Computed values

| Formula | System | Functional | Remark | Result |
|---|---|---|---|---|
| Zr(NEtMe)4 adsorbed on bare Ge(100), with buckled dimers (p(2×2)) | coverage 0.39 per nm², intact | r2SCAN+rVV10 | - | shortest bond from adsorbate Zr to surface Ge 2.94 Å; shortest bond from adsorbate N to surface Ge 2.00 Å; largest change in Zr-N bond length on adsorption 0.293 Å; largest change in C-N bond length on adsorption 0.042 Å; largest change in C-H bond length on adsorption -0.014 Å |
| gaseous HNsBu2 | name: di-sec-butylamine | binary-encounter-Bethe (BEB) theory on Hartree-Fock orbitals with an ωB97M-V threshold | not checked against measurements | electron energy at the peak of the ionization cross section 76 eV |
| Si(001)-(2×1), bare except at the reaction site | reaction SiHCl* → SiCl* + H* (decomposition of an adsorbed fragment; the group's H moves to a surface Si atom that is two bonds from its site) bridging the two atoms of one dimer (Si and Si), 2.36 nm² cell | transition-state theory on HSE06-D3(BJ)//r2SCAN+rVV10 | r2SCAN+rVV10 missed its lab check on barriers; the path was followed in a higher electronic state | log10 of the rate constant of crossing the barrier in s⁻¹ (400 °C) 5.2; log10 of the rate constant of crossing the barrier in s⁻¹ (600 °C) 7.0; log10 of the rate constant of crossing the barrier in s⁻¹ (800 °C) 8.2; log10 of the rate constant of crossing the barrier in s⁻¹ (1000 °C) 9.0 |
| CpH adsorbed on Hf/N-terminated HfN(100) | - | detailed balance with unit sticking on RPBE//rev-vdW-DF2 | the same calculation in rev-vdW-DF2 missed its lab check on binding energies; the program warned about an electronic state | log10 of the desorption rate constant in s⁻¹ (200 °C) 11.4; log10 of the desorption rate constant in s⁻¹ (300 °C) 12.5; log10 of the desorption rate constant in s⁻¹ (400 °C) 13.2 |
| HfO₂ in the tetragonal P42/nmc structure with La replacing 18.8% of the cations, charge-balanced by vacancies on 4.69% of the O sites | stress-free, one quasi-random Hf26La6O61 cell | HSE06 on r2SCAN+rVV10 geometries | the same calculation in r2SCAN+rVV10 missed its lab check; the polar phase is strongly distorted; the tetragonal cell is distorted, and is tetragonal only on average | energy relative to the polar Pca21 phase -45.8 meV per formula unit |
| amorphous SiO₂ slab with 4.1 Si-bound CH₃ groups per nm² of surface | etch step (*O)2Si(CH3)2 + HF(g) → (*O)2SiF(CH3) + CH4(g) (HF replacing CH3), at the Si that starts bonded to O at 1.64, O at 1.65, C at 1.84 and C at 1.85 Å, whose 1.84 Å bond breaks, 1.45 nm² cell | transition-state theory on r2SCAN+rVV10 | this method missed its lab check on barriers; may include the release of crowding strain; one patch of a glass that a learned potential made; one site of one small amorphous model | log10 of the rate of crossing the barrier in s⁻¹ (from the gas at 1 Torr, per free site, 25 °C) -20.0; log10 of the rate of crossing the barrier in s⁻¹ (from the gas at 1 Torr, per free site, 250 °C) -10.4; log10 of the rate of crossing the barrier in s⁻¹ (from the gas at 1 Torr, per free site, 600 °C) -5.2; log10 of the rate constant of crossing the barrier in s⁻¹ (from the adsorbed state, 25 °C) -17.2; log10 of the rate constant of crossing the barrier in s⁻¹ (from the adsorbed state, 250 °C) -4.9; log10 of the rate constant of crossing the barrier in s⁻¹ (from the adsorbed state, 600 °C) 1.7 |
| Al₀.₇₅Sc₀.₂₅N (wurtzite), Ca content 4.17% and Si content 4.17% of cation sites | stress-free, one quasi-random Al32Sc12Si2Ca2N48 cell | HSE | not checked against measurements | lattice constant a 3.241 Å; lattice constant c 5.018 Å |
| the gas-phase dissociative ionization e⁻ + TiF4(PH3) → TiF4 + PH3⁺ + 2 e⁻ | - | ωB97M-V//ωB97X-D3(BJ) | not checked against measurements | thermochemical threshold energy at 0 K 10.02 eV |
| InGaZnO₄ in the amorphous state | O atom (bonded to 1 In, 1 Ga and 1 Zn at 1.83 to 2.16 Å), defect-free, quenched sample 2 | r2SCAN with semicore states | such values missed their lab check; a learned potential made the glass | quadrupole coupling C_Q of ¹⁷O 4.82 MHz |
| Σ13(320) symmetric tilt grain boundary with a [001] tilt axis in bcc Nb | - | GGA-PBEsol | not checked against measurements | work of separation 3.94 J/m² |
| transition state of the gas-phase addition Mo((CH3)3CN)2(N(CH3)2)2 + H2 → MoH((CH3)3CNH)((CH3)3CN)(N(CH3)2)2 | singlet path | ωB97X-D3(BJ) | - | magnitude of the imaginary frequency 1578 cm-1; Mo-H distance (additional bond between the two reactants) 2.01 Å; Mo-H Mayer bond order (additional bond between the two reactants) 0.24; total Hirshfeld charge on the first reactant's atoms 0.10 e |
| gas-phase dissociative ionization e⁻ + GeCl3(OSiMe3) → GeCl2(OSiMe3) + Cl⁺ + 2 e⁻ | - | PBE0-D3(BJ)//ωB97X-D3(BJ) | not checked against measurements | thermochemical threshold energy at 0 K 16.82 eV |
| H at an interstitial site in amorphous In-Zn oxide (In:Zn = 5:1 at. ratio) | 174-atom sample no. 4 | r²SCAN | a learned potential made the glass; not checked against measurements; the RPA puts such levels lower in energy; the trap may ionise in a larger cell | transition level below conduction band (+1/-1, between each charge's most stable site) -0.91 eV |
| Si-N cleavage reaction in silicon nitride wet etching by aqueous OH⁻ (model cluster SiF₃-NH₂) | 3 further explicit waters, etchant at 1 mol/L, associative path | PBE0-D3(BJ)/SMD//B3LYP-D4 | this method missed its lab check | Gibbs energy of the fourth intermediate relative to the separated reactants (adduct, 25 °C) -62.3 kJ/mol; Gibbs energy of the fifth transition state relative to the separated reactants (Si-N breaks, 25 °C) -45.0 kJ/mol; Gibbs energy of the product complex relative to the separated reactants (25 °C) -98.5 kJ/mol |
| *Ti(CH₃) → *Ti(CH₂) + *H on Al₃Ti(110) (Al-terminated) | - | harmonic transition-state theory on r2SCAN+rVV10//rev-vdW-DF2 | the same calculation in rev-vdW-DF2 missed its lab check on barriers; the barrier may be too low, as DFT didn't follow the whole path | log10 of the forward rate constant in s⁻¹ (200 °C) 2.9; log10 of the forward rate constant in s⁻¹ (300 °C) 4.6; log10 of the forward rate constant in s⁻¹ (400 °C) 5.8 |
| C11b WSi2(110) / 4 atomic planes of hcp Ru(0001) / C11b WSi2(110) junction | listed from the bottom up, matched at 1:3:1 surface cells, strained by up to 2.5%, close-packed rows parallel | r²SCAN | an idealized interface; a lower structure may exist | net Bader charge per area of the lower WSi2 3.7 e/nm²; net Bader charge per area of the Ru -7.5 e/nm²; net Bader charge per area of the upper WSi2 3.7 e/nm² |